compound, case, method, remark, result
O interstitial in amorphous In-Ga-Zn-O (In:Ga:Zn = 3:2:1), "relative to (1/2)O2 with EF at the CB minimum, site whose relaxed q = 0 state is a peroxy group, bonds in Å: first O to Ga 1.86 and In 2.18, second O to Ga 2.16 and In 2.17", r2SCAN, "a learned potential made the glass; not checked against measurements, and a related check on crystals missed; one site in one model", defect formation energy E^f[X^q] for q = 0 0.48 eV; defect formation energy E^f[X^q] for q = -2 -0.41 eV
extra H atom at an interstitial site near the amorphous Al2O3/amorphous SiO2 interface, "amorphous SiO2 layer, 5.1 Å away from interface 1, bonded to 1 oxygen when the charge is +1 and to 1 silicon when it is -1", HISS, one site in one model; its depth differs with its charge; the same calculation in HSE06 missed its lab check, +1/-1 trap level above the valence band edge of amorphous Al2O3 4.46 eV
the gas-phase ion-pair formation e⁻ + Si(NMe2)2(NEtMe) → Si(NMe2)(NEtMe)⁺ + NMe2⁻ + e⁻, -, r²SCAN-D4//ωB97X-D3(BJ), not checked against measurements, 0 K thermochemical threshold energy 8.72 eV
amorphous HfO2 with 6.7 OH/nm², "reaction [C6H5S]* + Hf(NMe2)4 → NMe2* + [C6H5S]Hf(NMe2)3 (Hf(NMe2)4 = tetrakis(dimethylamido)hafnium) at a full inhibitor layer of benzenethiol (bound by PhSH + OH* → C6H5S* + H2O; 4.2 per nm²), less one molecule per cell,, lateral cell area 1.19 nm², under 10 Pa of gas", transition-state theory on optB88-vdW//r²SCAN+rVV10, not checked against measurements; one patch of a glass that a learned potential made; the separated products may be too high; with estimated vibrations, "lg(k_des/s⁻¹) for gaseous product desorption, T = 250 °C 12.8"